Simulation summary

[r2SCAN with spin–orbit coupling + Boltzmann transport with a constant mean free path] Ca5Ir (Pnma), r²SCAN meta-GGA geometry, axes labelled b, a, c from longest to shortest (remark: the same calculation in r2SCAN missed its lab check): ordinary RH at 295 K (H ∥ a, low-field limit, negative if electron-like) = -8.76 ×10⁻¹⁰ m³/C, ordinary RH at 295 K (H ∥ b, low-field limit, negative if electron-like) = -3.95 ×10⁻¹⁰ m³/C, ordinary part of the weak-field Hall coefficient at 295 K for H//c (RH < 0 if electron-like) = -3.72 ×10⁻¹⁰ m³/C, orientationally averaged weak-field ordinary Hall coefficient at 295 K = -5.48 ×10⁻¹⁰ m³/C
[LAK + Boltzmann transport with a constant relaxation time] AlGeLa (I41md), r2SCAN-relaxed structure (remark: the same calculation in r2SCAN missed its lab check on Hall coefficients for a constant mean free path): ordinary RH at 295 K (H ∥ a, low-field limit, negative if electron-like) = -29.4 ×10⁻¹⁰ m³/C, ordinary part of the weak-field Hall coefficient at 295 K for H//c (RH < 0 if electron-like) = 130 ×10⁻¹⁰ m³/C, orientationally averaged weak-field ordinary Hall coefficient at 295 K = 23.8 ×10⁻¹⁰ m³/C
[r2SCAN + Boltzmann transport with a constant relaxation time] Nb4NiSi (P4/mcc), r2SCAN-relaxed structure (remark: this method missed its lab check on Hall coefficients for a constant mean free path; so anisotropic that a polycrystal's value can lie far from the mean): ordinary RH at 295 K (H ∥ a, low-field limit, negative if electron-like) = 2.33 ×10⁻¹⁰ m³/C, ordinary part of the weak-field Hall coefficient at 295 K for H//c (RH < 0 if electron-like) = 2.45 ×10⁻¹⁰ m³/C, orientationally averaged weak-field ordinary Hall coefficient at 295 K = 2.37 ×10⁻¹⁰ m³/C
[r2SCAN with spin–orbit coupling + Boltzmann transport with a constant mean free path] B2Ir3Lu (P6/mmm), r2SCAN-relaxed structure (remark: the same calculation in r2SCAN missed its lab check; the mean Hall coefficient's sign depends on the scattering that is assumed; so anisotropic that a polycrystal's value can lie far from the mean): ordinary RH at 295 K (H ∥ a, low-field limit, negative if electron-like) = 1.62 ×10⁻¹⁰ m³/C, ordinary part of the weak-field Hall coefficient at 295 K for H//c (RH < 0 if electron-like) = -2.86 ×10⁻¹⁰ m³/C, orientationally averaged weak-field ordinary Hall coefficient at 295 K = 0.130 ×10⁻¹⁰ m³/C
[r2SCAN + Boltzmann transport with a constant mean free path] BiPd (P63/mmc), r2SCAN-relaxed structure (remark: this method missed its lab check): ordinary RH at 295 K (H ∥ a, low-field limit, negative if electron-like) = -1.12 ×10⁻¹⁰ m³/C, ordinary part of the weak-field Hall coefficient at 295 K for H//c (RH < 0 if electron-like) = -1.84 ×10⁻¹⁰ m³/C, orientationally averaged weak-field ordinary Hall coefficient at 295 K = -1.36 ×10⁻¹⁰ m³/C
[HSE06 + Boltzmann transport with a constant mean free path] shandite-type Pd3S2Tl2, r2SCAN-relaxed structure (remark: the same calculation in r2SCAN missed its lab check; a component's sign depends on the scattering that is assumed): ordinary RH at 295 K (H ∥ a, low-field limit, negative if electron-like) = -8.16 ×10⁻¹⁰ m³/C, ordinary part of the weak-field Hall coefficient at 295 K for H//c (RH < 0 if electron-like) = -4.48 ×10⁻¹⁰ m³/C, orientationally averaged weak-field ordinary Hall coefficient at 295 K = -6.93 ×10⁻¹⁰ m³/C
[HSE06 + Boltzmann transport with a constant mean free path] Zr3Cu4Si2 (P-62m), r2SCAN structure (remark: the same calculation in r2SCAN missed its lab check; a component's sign depends on the scattering that is assumed): ordinary RH at 295 K (H ∥ a, low-field limit, negative if electron-like) = -10.3 ×10⁻¹⁰ m³/C, ordinary part of the weak-field Hall coefficient at 295 K for H//c (RH < 0 if electron-like) = -3.22 ×10⁻¹⁰ m³/C, orientationally averaged weak-field ordinary Hall coefficient at 295 K = -7.92 ×10⁻¹⁰ m³/C
[r2SCAN + Boltzmann transport with a constant relaxation time] HfMoP (P-62m), r2SCAN-relaxed structure (remark: this method missed its lab check on Hall coefficients for a constant mean free path; the mean Hall coefficient's sign depends on the scattering that is assumed; so anisotropic that a polycrystal's value can lie far from the mean): ordinary RH at 295 K (H ∥ a, low-field limit, negative if electron-like) = 1.57 ×10⁻¹⁰ m³/C, ordinary part of the weak-field Hall coefficient at 295 K for H//c (RH < 0 if electron-like) = -9.79 ×10⁻¹⁰ m³/C, orientationally averaged weak-field ordinary Hall coefficient at 295 K = -2.22 ×10⁻¹⁰ m³/C